Ir(111), with a quarter layer of O in fcc hollows (2×2), Hf atom (bonded to 3 N and 5 C, and to O of the surface) of intact adsorbed HfCp(NMe2)3, coverage 0.98 per nm² by RPBE ΔSCF on r²SCAN+rVV10 geometries (remark: its lab check passed, but had no case like this; its calibration, in a metal, may not carry over; less sure for a transition metal in a compound) -> Hf 4f7/2 binding energy (referenced to the Fermi level, calibrated to one measured line) 15.41 eV
HfO2(-111) (monoclinic, hydroxylated, 2.3 terminal OH nm⁻² + 2.3 bridging OH nm⁻²), intact adsorbed ClF3, coverage 0.76 per nm² by r²SCAN on r²SCAN+rVV10 geometries (remark: partly dissociated, with a bond stretched by over 18%; at best metastable, as a reacted form is lower) -> E_vac(with adsorbate) − E_vac(without adsorbate) 0.49 eV
WCp adsorbed on W(110) by optB88-vdW//rev-vdW-DF2 (remark: the same calculation in rev-vdW-DF2 missed its lab check) -> E_form (ref. W(s), CH4(g), H2(g)) 4.80 eV
HfI4 on (1×1)-H/Ru(0001), H at fcc sites, coverage 0.99 per nm², intact by r²SCAN+rVV10 -> net Bader charge of the adsorbate 0.03 e, adsorbate-induced work function change -0.12 eV
HfO2 in the monoclinic P21/c phase, Al substituting on 12.5% of cation sites and F on 6.25% of anion sites, stress-free, one quasi-random Hf28Al4O60F4 cell by r²SCAN+rVV10 -> β angle 98.0 °, volume per cation site 33.87 Å^3
clean hexagonal La2O3(0001), surface O atom (bonded to 3 La, and to Hf of the adsorbate; 0.5 Å above the adsorbate-free surface's top heavy atom) beside the adsorbed product of the step HfCl4 → HfCl3* + Cl*, coverage 0.83 per nm² by PBEsol ΔSCF on r²SCAN+rVV10 geometries (remark: its lab check passed, but had no case like this; the substrate's O line converged slowly; the product may have lower forms; a little less sure, as it converged slowly) -> O 1s binding energy shift relative to the substrate peak 0.91 eV
wurtzite GaN (No. 186), Ge incorporated on the Ga sublattice (GeGa) by DD-RSH-CAM (remark: this method missed its lab check) -> highest thermodynamically stable charge state 1 e, minimum stable charge state 0.00 e
amorphous In-Zn mixed oxide with a molar In-to-Zn ratio of 1:3, Zn atom (bonded to 4 O at 1.95 to 2.08 Å), defect-free, quenched sample 2 by LAK on r²SCAN geometries (remark: such values missed their lab check; a learned potential made the glass) -> ⁶⁷Zn NMR quadrupolar coupling parameter C_Q 15.9 MHz
amorphous InGaZnO4 of low density (5.24 g/cm³), In atom (neighbours O at 2.09, 2.12, 2.16, 2.16 and 2.21 Å; nearest metal Ga at 3.00 Å; 4.37 Å from the defect) at interstitial H (charge 0; as H on metal; nearest metals Zn at 1.7 Å, Zn at 1.8 Å, In at 3.0 Å, Zn at 3.1 Å and Ga at 3.5 Å) by HSE06 on r²SCAN geometries (remark: a learned potential made the glass; the structure isn't a minimum in HSE06; this method's Ga and In couplings were 30 to 70% too small in two measured radicals; the isotropic part lacks core polarization; this form is never the stable one in HSE06) -> A_iso(¹¹⁵In) -53.3 MHz, smallest-magnitude principal value of the ¹¹⁵In hyperfine tensor -47.2 MHz, ¹¹⁵In hyperfine interaction along the principal axis of second-strongest coupling -56.1 MHz, ¹¹⁵In A-tensor principal value (largest by absolute value) -56.5 MHz
amorphous mixed oxide of indium, gallium and zinc in the atomic proportions 5:1:6, Ga atom (bonded to 4 O; to 5 O without the defect; 2.05 Å from the defect) at an O vacancy (charge +2; the missing O was bonded to 1 In, 1 Ga and 2 Zn; nearest metals Zn at 2.0 Å, Ga at 2.1 Å, In at 2.3 Å, Zn at 2.8 Å and Zn at 3.0 Å) by LAK on r²SCAN geometries (remark: such values missed their lab check; a learned potential made the glass) -> quadrupole interaction constant C_Q of the ⁷¹Ga nucleus 27.1 MHz
the gas-phase dissociation TiH3Cl⁻ → TiH2Cl + H⁻ by ωB97M-V//ωB97X-D3(BJ) (remark: not checked against measurements) -> D(0 K) 3.55 eV
hydroxylated bixbyite In2O3(111) surface with a bridging OH density of 3.4 nm⁻², reaction O-H* + HfCl4 → O-HfCl3* + HCl (first ligand exchange), 1.78 nm² cell by r²SCAN+rVV10 (remark: the saddle may be that of another motion) -> Bader charge on the reacting H atom in the transition state 0.34 e, Bader charge on the reacting Hf atom in the transition state 2.48 e, Bader charge on the reacting Cl atom in the transition state -0.32 e
bare (110) face of RuAl, Cl atom (bonded to Si, and to Ru of the surface; one of 2 alike) of intact adsorbed SiHCl3, coverage 1.00 per nm² by r²SCAN+rVV10 (remark: at best metastable, as a reacted form is lower) -> d_Cl-Si 2.05 Å, Cl–Ru bond length to the surface 2.59 Å, height along the surface normal, measured from the adsorbate-free slab's topmost heavy atom 2.7 Å
amorphous SiO2 with 4.1 OH per nm², (cyclopentadienyl)tris(dimethylamido)hafnium adsorbed on a full inhibitor layer of HCOOH (bound by HCOOH + OH* → CHO2* + H2O; 4.1 per nm²), 1.45 nm² cell, gas at 10 Pa by transition-state theory on r²SCAN+rVV10 (remark: not checked against measurements; one patch of a glass that a learned potential made; the slab has a lower form; with estimated vibrations) -> log10 of the equilibrium fractional coverage by the intact molecule at 250 °C, ignoring reactions -9.7
threefold-coordinated Si atom with one dangling bond and three Si neighbours, near the interface between HfO2 and Si(001), 0.7 Å into the Si from interface 2, the lower (001) face of Si against HfO2, total charge +1, reaction: Si-H + H in a bond of the channel → bare Si + H2 by hybrid DFT (HSE06) (remark: one path at one site in one model; this method missed its lab check) -> energy barrier from the initial state to the transition state 0.91 eV, reverse barrier 0.43 eV, energy change of the reaction (products minus reactants) 0.48 eV
4H-CSi, Ga–vacancy complex (GaSi–VC), on the hexagonal site of Si and the quasi-cubic site of C, net spin 0 μB at charge +1 and 1 μB at charge 0 by DD-r²SCAN (remark: such values missed their lab check) -> vertical optical emission energy, conduction band to defect, charge +1 before capture 0.85 eV, vertical photoionisation energy for electron release from charge state 0 1.84 eV, vertical luminescence energy for valence-band hole capture, initial defect charge 0 1.66 eV, vertical photoionization energy for hole emission from charge state +1 2.65 eV
Al self-diffusion along the Σ11 (332)[1-10] symmetric tilt grain boundary in fcc Al by DFT (PBEsol) (remark: the same calculation in r2SCAN missed its lab check) -> Evf of Al 0.52 eV, self-interstitial formation energy E_f^SIA of Al 0.49 eV
bare (100)-oriented Si surface reconstructed into a p(2×2) pattern of tilted dimers, PCl3 adsorbed, 1.18 nm² cell by rev-vdW-DF2//r²SCAN+rVV10 (remark: this method missed its lab check on desorption) -> adsorption energy of the intact molecule, negative when bound -0.92 eV
PtAl (P213), free-standing 2.93 nm thick (100) film, 24 atomic layers, both faces Al/Pt-terminated and cut 0.92 Å above the next Al/Pt layer by DFT (r2SCAN) (remark: this method missed its lab check on elements' work functions) -> electron work function 4.52 eV
ferroelectric Pca2_1 Hf0.5Zr0.5O2(001) film sandwiched between Mo(110) electrodes under short-circuit conditions, 8 cation planes thick, ordered alloy, bcc Mo strained to fit the film, abrupt single-domain model, polarization counted from cubic fluorite, with Nb in place of all the outermost cations and 1/2 O added for each outermost cation at its top interface, polarized toward the top interface by TASK on r²SCAN+rVV10 geometries (remark: not checked against measurements) -> electric field across the film thickness (negative when opposing the polarisation) 0.1 MV/cm
gas-phase dissociation pyrrole → C4H4N (SMILES C1=C[N]C=C1) + H by PBE0-D3(BJ)//ωB97X-D3(BJ) (remark: not checked against measurements) -> ΔE_diss(0 K) 3.98 eV
MIM capacitor with TiN(001) electrodes, amorphous HfO2 and amorphous SiO2 dielectrics and 1.7 added O per nm², O atom (bonded to 4 Hf at 2.08 to 2.49 Å; 3.6 Å from the defect's centre; 4.1 Å into the amorphous HfO2 from the electrode's outer plane) at interstitial N (2.1 Å into the amorphous HfO2 from the electrode's outer plane) in a stack by LAK ΔSCF on r²SCAN geometries (remark: atoms' shifts narrowly missed their lab check; one small model of the interface; includes a wider rearrangement of the stack) -> O 1s BE shift vs. the same atom without the defect -0.46 eV
amorphous In-Ga mixed oxide with a molar In-to-Ga ratio of 1:2, O atom (bonded to 3 Ga; 2.77 Å from the defect) at interstitial H (charge -1; as H on metal; nearest metals Ga at 1.5 Å, Ga at 2.1 Å, In at 2.8 Å, Ga at 2.8 Å and In at 2.9 Å) by DFT (r2SCAN) (remark: such values missed their lab check; a learned potential made the glass; usually not the lowest form at this charge) -> nuclear quadrupole coupling constant C_Q of ¹⁷O 5.57 MHz, asymmetry parameter η of the electric field gradient tensor 0.52
rocksalt MgO, Ti–vacancy pair moving on the Mg sublattice, path: the lowest for long-range travel, charge 0 by DFT (PBEsol) (remark: not checked against measurements) -> diffusion energy barrier 2.95 eV, migration volume (positive if pressure raises the barrier) 8.6 Å^3, dE_m/dε for in-plane biaxial strain, (001) plane (ε > 0 in tension, min. over orientations) -159 meV/%, maximum ∂Em/∂ε_biax over orientations, (001) plane, tensile strain positive -95 meV/%, (∂Em/∂ε)_min over orientations, uniaxial stress along [110], tension positive -155 meV/%, highest change in migration barrier per unit tensile strain over all orientations, uniaxial stress along [110] 6 meV/%
γ-brass Ir2Zn11 by r²SCAN+rVV10//rev-vdW-DF2 (remark: not checked against measurements) -> Gibbs free energy of formation at 200 °C (harmonic approximation) -0.208 eV atom⁻¹, Gibbs free energy of formation at 300 °C (harmonic approximation) -0.206 eV atom⁻¹, Gibbs free energy of formation at 400 °C (harmonic approximation) -0.203 eV atom⁻¹
amorphous In-Zn mixed oxide with a molar In-to-Zn ratio of 1:2, Zn atom (bonded to 4 O; 3.85 Å from the defect) at an O vacancy holding one H (charge +1; as H on metal; the missing O was bonded to 1 In and 3 Zn; nearest metals Zn at 1.6 Å, Zn at 2.3 Å, In at 2.3 Å, Zn at 2.9 Å and Zn at 3.6 Å) by DFT (r2SCAN) (remark: not checked against measurements; a learned potential made the glass; includes a lasting rearrangement of the glass; without the cell's charged background, about 0.2 eV higher per unit of positive charge; with the core hole its sign may differ) -> initial-state Zn 1s binding energy relative to the average for zinc in the defect-free film -0.41 eV, initial-state ΔBE(Zn 1s) vs. the same atom without the defect -0.20 eV
HfF4(100), reaction Hf* + 4 F* + TMEDA(g) → Hf vacancy + HfF4(TMEDA)(g) (TMEDA = tetramethylethylenediamine) at a top Hf atom (originally bonded to 6 F), 1.52 nm² cell by ωB97M-V//r²SCAN+rVV10 (remark: not checked against measurements) -> net reaction energy per atom removed 1.49 eV
isolated system of one neutral niobium atom and one neutral gold atom, lowest electronic state found, head-on collision, by centre-of-mass energy by scalar-relativistic r²SCAN (remark: not checked against measurements) -> r_min(E = 1000 eV) 0.730 Å, r_min(E = 3000 eV) 0.533 Å
homonuclear pair of neutral gold atoms in isolation, lowest electronic state found, classical scattering by the repulsive part of the potential, by centre-of-mass energy by scalar-relativistic r²SCAN (remark: not checked against measurements) -> momentum-transport cross section for collisions at 100 eV 5.93 Å², momentum-transport cross section for collisions at 300 eV 3.97 Å², momentum-transport cross section for collisions at 1000 eV 2.34 Å², momentum-transport cross section for collisions at 3000 eV 1.36 Å²
cubic AgAlLi2 (No. 216), r2SCAN structure by PBEsol + Boltzmann transport with a constant mean free path (remark: the same calculation in r2SCAN missed its lab check) -> low-field Hall coefficient R0 at T = 295 K 0.611 ×10⁻¹⁰ m³/C
interstitial O segregated to the B20 CoSi(001)/TiN(111) interface with N termination of the TiN, most stable site, one solute atom per 1.15 nm², matched at 6:15 surface cells, rotated by 0°, TiN strained by 1.5% and -2.4% by DFT (r2SCAN) (remark: an idealized interface, with no sites tried inside the TiN; may not be fully relaxed; the host has moments that may be an artifact; the interface was relaxed in a higher electronic state) -> solute-to-nearest-Si distance for the O solute 1.68 Å, solute-to-nearest-Co distance for the O solute 1.96 Å, Bader charge of the O solute -1.66 e, oxygen solute atomic volume from Voronoi analysis 10.0 Å^3
amorphous In-Ga-Zn oxide (In:Ga:Zn = 2:2:1), Ga atom (bonded to 4 O; 2.49 Å from the defect) at interstitial H (charge -1; as a hydroxyl; nearest metals Zn at 2.5 Å, Ga at 2.5 Å, In at 2.7 Å, Ga at 2.8 Å and Ga at 2.8 Å) by HSE06 on r²SCAN geometries (remark: such values missed their lab check; a learned potential made the glass; metals trap two of the electrons, and in HSE06 such forms are almost never as stable as charge +1) -> quadrupole interaction constant C_Q of the ⁷¹Ga nucleus -12.7 MHz